Calculated properties

CH<sub>3</sub>CH<sub>2</sub>CH adsorbed on the ZrAl<sub>3</sub>(110) surface, D0₂₃ structure, Al-terminated by optB88-vdW//rev-vdW-DF2 (remark: the same calculation in rev-vdW-DF2 missed its lab check) => energy of formation from CH<sub>4</sub>(g) and H<sub>2</sub>(g) 1.56 eV
O interstitial near the amorphous Al<sub>2</sub>O<sub>3</sub>/bixbyite In<sub>2</sub>O<sub>3</sub>(001) interface, 2.7 Å into the amorphous Al2O3 from interface 2, bonded to 1 Al + 1 In + 1 O at charge +2, bonded to 3 Al at charge -2, Fermi level at the VBM of bixbyite In2O3, against O2 molecules by HISS (remark: one site in one model; not checked against measurements) => defect formation energy in charge state 0 0.70 eV
interstitial Zn near the a-Al<sub>2</sub>O<sub>3</sub>/a-InGaZn<sub>4</sub>O<sub>7</sub> interface, 0.7 Å into the amorphous Al2O3 from interface 1, bonded to 4 O at charge +2, Fermi level at the VBM of amorphous InGaZn4O7, against hcp Zn by HISS (remark: one site in one model; includes a wider rearrangement of the stack; not converged with the cell's size; a hybrid's energy for a metal is a doubtful reference; not checked against measurements) => defect formation energy in charge state +2 -6.55 eV
interstitial H near the a-Al<sub>2</sub>O<sub>3</sub>/a-SiO<sub>2</sub> interface, amorphous Al<sub>2</sub>O<sub>3</sub> layer, 2.6 Å away from interface 1, bonded to 1 oxygen when the charge is +1 and to 2 aluminum when it is -1, Fermi level at the top of the valence band of amorphous Al<sub>2</sub>O<sub>3</sub>, with respect to H<sub>2</sub> molecules by HSE (remark: one site in one model; its depth differs with its charge; not checked against measurements) => defect formation energy in charge state -1 4.11 eV
interstitial O in amorphous In-Ga-Zn oxide (In:Ga:Zn = 3:1:1), mean over 4 sites with 3 In around the defect's anion, Fermi level at the conduction band minimum, against ½O2 by HSE (remark: a learned potential made the glass; not checked against measurements, and a related check on crystals missed) => formation energy in charge state -2 -0.55 eV
atomic H adsorbed on Ru/Si-terminated CsCl-type RuSi(110) precovered with 6.2 P per nm², 0.97 nm² cell by RPBE//rev-vdW-DF2 (remark: the same calculation in rev-vdW-DF2 missed its lab check on clean surfaces) => ΔE<sub>form</sub>, H<sub>2</sub>(g) reference 0.08 eV, adsorption energy penalty vs. the clean surface (positive = weaker binding) 0.17 eV
Cp adsorbed on Al/Cu-terminated η2-CuAl(001) (axes b < c < a) by r²SCAN+rVV10//rev-vdW-DF2 (remark: the same calculation in rev-vdW-DF2 missed its lab check) => energy of formation from CH<sub>4</sub>(g) and H<sub>2</sub>(g) 5.51 eV
interstitial O near the a-HfO<sub>2</sub>/a-InGaZn<sub>4</sub>O<sub>7</sub> interface, 0.1 Å into the amorphous InGaZn4O7 from interface 2, bonded to 2 O at charge +2, bonded to 1 Ga + 1 Hf + 1 Zn at charge -2, Fermi level at the VBM of amorphous InGaZn4O7, against O2 molecules by HSE (remark: one site in one model; not converged with the cell's size; not checked against measurements) => defect formation energy in charge state -2 4.26 eV
Ir(CH3NC(CH3)NCH2)(CO)2 adsorbed on Ir(111) precovered with 6.2 CN per nm², 1.61 nm² cell by optB88-vdW//rev-vdW-DF2 (remark: the same calculation in rev-vdW-DF2 missed its lab check on clean surfaces; the layer rearranges into a higher form than its reference, and a lower one may exist; the search may have missed a lower arrangement of the layer) => energy of formation from Ir(s), CH<sub>4</sub>(g), NH<sub>3</sub>(g), H<sub>2</sub>O(g) and H<sub>2</sub>(g) 5.85 eV
H* on Si-terminated TaSi<sub>2</sub>(10-12) with N(CH<sub>3</sub>)<sub>2</sub>* preadsorbed at a coverage of 3.9 nm⁻², in-plane cell area 1.53 nm² by RPBE//rev-vdW-DF2 (remark: the same calculation in rev-vdW-DF2 missed its lab check on clean surfaces; the surface itself rearranges) => ΔE<sub>form</sub>, H<sub>2</sub>(g) reference -0.21 eV, adsorption energy penalty vs. the clean surface (positive = weaker binding) 0.01 eV
AlCl₄ adsorbed on the Al/Ru-terminated RuAl(110) surface by r²SCAN+rVV10//rev-vdW-DF2 (remark: the same calculation in rev-vdW-DF2 missed its lab check; some starts fell apart, so it may be short-lived; the slab's lower magnetic state isn't used) => ΔE<sub>f</sub> (vs. Al(s), HCl(g), H<sub>2</sub>(g)) -6.60 eV
H interstitial in amorphous In-Ga-Sn-Zn-O with atomic ratio In:Ga:Sn:Zn = 2:1:1:2, averaged over sites, Fermi level at E<sub>C</sub>, chemical potential from ½H<sub>2</sub> by DD-PBE0 (remark: a learned potential made the glass; not checked against measurements; some of its traps are shallow in r2SCAN, and may ionise in a larger cell) => formation energy in charge state -1 0.48 eV
interstitial O in amorphous In-Ga-Zn-O with an In:Ga:Zn atomic ratio of 2:1:2, where the defect of charge 0 is a peroxide species, first O coordinated to Ga at 1.88 Å and In at 2.24 Å, second to In at 2.19 and 2.24 Å, E<sub>F</sub> at the bottom of the conduction band, with respect to 1/2 O<sub>2</sub> by DD-PBE0 (remark: a learned potential made the glass; not checked against measurements, and a related check on crystals missed; one site in one model; includes a lasting rearrangement of the glass) => formation energy in charge state -2 -1.40 eV
La-for-Si substitution near the SiO<sub>2</sub>/Si<sub>3</sub>N<sub>4</sub> interface, 1.8 Å into the amorphous SiO2 from interface 2, at a site bonded to 1 N + 3 O, Fermi level at the VBM of amorphous Si3N4, against double hcp La and Si by HSE (remark: one site in one model; a hybrid's energy for a metal is a doubtful reference; not checked against measurements) => defect formation energy in charge state 0 1.39 eV, defect formation energy in charge state -1 1.80 eV
F dopant at the O site of amorphous Ga-Zn-O with cation ratio Ga:Zn = 5:1, for E<sub>F</sub> at the conduction band minimum and ½F<sub>2</sub> and ½O<sub>2</sub> reservoirs, at the oxygen site formerly bound to gallium at 1.81 and 1.92 Å and zinc at 2.02 Å by HSE06 (relaxed in HSE06) (remark: a learned potential made the glass; not checked against measurements; one site in one model; the ion has left its site, so it's more like an interstitial near a neutral vacancy) => formation energy in charge state -1 0.40 eV
single water molecule incorporated molecularly or as two hydroxyl groups in amorphous indium gallium zinc oxide (In:Ga:Zn = 1:1:4), average over sites bordering voids, Fermi level at the conduction band minimum, vs water vapour by DD-PBE0 (remark: a learned potential made the glass; not checked against measurements, and a related check on crystals missed; without dispersion) => defect formation energy in charge state 0, molecular (undissociated) form -0.48 eV